Computed values

AsSeCl [P3m1], +3% biaxial strain in the (0001) plane by r²SCAN+D3(BJ) -> volume 24.8 Å³ per atom
RbFeSe<sub>2</sub> [I-4m2] by DFT (PBEsol) (remark: not the ground state) -> volume 24.6 Å³ per atom
MgCu<sub>3</sub>B [P6<sub>3</sub>/mmc] by DFT (PBEsol) -> volume 11.7 Å³ per atom
cubic Rb<sub>2</sub>KGaF<sub>6</sub> by DFT (r2SCAN) -> volume 17.0 Å³ per atom